First-principles data

- trigonal Hg$_{2}$Cd(AsF$_{6}$)F (P31c): r2SCAN+rVV10 net magnetic moment 0.00 μB/atom